First-principles data

With r2SCAN, we obtain for N6Si2Sr5 (No. 15) a mean atoms-in-molecules (AIM) charge on Sr of 1.46 e, a mean atoms-in-molecules (AIM) charge on Si of 3.06 e and a mean atoms-in-molecules (AIM) charge on N of -2.24 e.
Calculations on C2NbZr (No. 166) with r2SCAN yield a mean atoms-in-molecules (AIM) charge on Zr of 1.96 e, a mean atoms-in-molecules (AIM) charge on Nb of 1.88 e and a mean atoms-in-molecules (AIM) charge on C of -1.92 e.
Calculations on Fe4TiZr (No. 164) with r2SCAN yield a mean atoms-in-molecules (AIM) charge on Zr of 1.34 e, a mean atoms-in-molecules (AIM) charge on Ti of 1.25 e and a mean atoms-in-molecules (AIM) charge on Fe of -0.65 e.
Calculations on Ba3MgSr (No. 12) with r2SCAN yield a mean atoms-in-molecules (AIM) charge on Ba of 0.62 e, a mean atoms-in-molecules (AIM) charge on Sr of -0.35 e and a mean atoms-in-molecules (AIM) charge on Mg of -1.51 e.
With r2SCAN+rVV10, we obtain for TlBiI4 (C2/c) a mean atoms-in-molecules (AIM) charge on Tl of 0.59 e, a mean atoms-in-molecules (AIM) charge on Bi of 1.19 e and a mean atoms-in-molecules (AIM) charge on I of -0.44 e.
Calculations on C20H18Br4Cl2I2N2O2 (No. 2) with r2SCAN+rVV10 yield a mean atoms-in-molecules (AIM) charge on Cl of -0.17 e.
Calculations on Cs2HgS8U3 (No. 8) with r2SCAN+rVV10 yield a mean atoms-in-molecules (AIM) charge on Cs of 0.83 e, a mean atoms-in-molecules (AIM) charge on Hg of -0.02 e, a mean atoms-in-molecules (AIM) charge on U of 2.16 e and a mean atoms-in-molecules (AIM) charge on S of -1.01 e.
Calculations on AsS6Sb3 (No. 36) with r2SCAN+rVV10 yield a mean atoms-in-molecules (AIM) charge on Sb of 1.28 e, a mean atoms-in-molecules (AIM) charge on As of 0.91 e and a mean atoms-in-molecules (AIM) charge on S of -0.79 e.
Calculations on Ba3ScTi2O9 (P-3m1) with r2SCAN yield a mean atoms-in-molecules (AIM) charge on Ba of 1.58 e, a mean atoms-in-molecules (AIM) charge on Sc of 2.09 e, a mean atoms-in-molecules (AIM) charge on Ti of 2.32 e and a mean atoms-in-molecules (AIM) charge on O of -1.27 e.
With r2SCAN, we obtain for As2Cu9S12Sb (No. 121) a mean atoms-in-molecules (AIM) charge on Cu of 0.56 e, a mean atoms-in-molecules (AIM) charge on Sb of 1.46 e, a mean atoms-in-molecules (AIM) charge on As of 0.99 e and a mean atoms-in-molecules (AIM) charge on S of -0.71 e.
With r2SCAN+rVV10, we obtain for C12H24Cl4CuN6O8S2 (No. 2) a mean atoms-in-molecules (AIM) charge on N of -1.21 e, a mean atoms-in-molecules (AIM) charge on H of 0.42 e, a mean atoms-in-molecules (AIM) charge on Cu of 1.11 e, a mean atoms-in-molecules (AIM) charge on C of 0.11 e, a mean atoms-in-molecules (AIM) charge on O of -1.37 e and a mean atoms-in-molecules (AIM) charge on S of 3.38 e.
With r2SCAN, we obtain for Y4ZnAl3 (P4/mmm) a mean atoms-in-molecules (AIM) charge on Y of 1.38 e, a mean atoms-in-molecules (AIM) charge on Zn of -1.35 e and a mean atoms-in-molecules (AIM) charge on Al of -1.39 e.
Calculations on O9P3Ti (No. 9) with r2SCAN+U yield a mean atoms-in-molecules (AIM) charge on Ti of 2.21 e, a mean atoms-in-molecules (AIM) charge on P of 3.91 e and a mean atoms-in-molecules (AIM) charge on O of -1.55 e.
With r2SCAN+rVV10, we obtain for Sn2TeS (R-3m) a mean atoms-in-molecules (AIM) charge on Sn of 0.87 e, a mean atoms-in-molecules (AIM) charge on Te of -0.72 e and a mean atoms-in-molecules (AIM) charge on S of -1.03 e.
Calculations on EuIn2Pd (No. 63) with r2SCAN yield a mean atoms-in-molecules (AIM) charge on Eu of 1.27 e, a mean atoms-in-molecules (AIM) charge on Pd of -1.07 e and a mean atoms-in-molecules (AIM) charge on In of -0.10 e.
With r2SCAN, we obtain for Ba2Pt4AuSn3 (P-4m2) a mean atoms-in-molecules (AIM) charge on Ba of 1.35 e, a mean atoms-in-molecules (AIM) charge on Pt of -1.01 e, a mean atoms-in-molecules (AIM) charge on Au of -0.39 e and a mean atoms-in-molecules (AIM) charge on Sn of 0.58 e.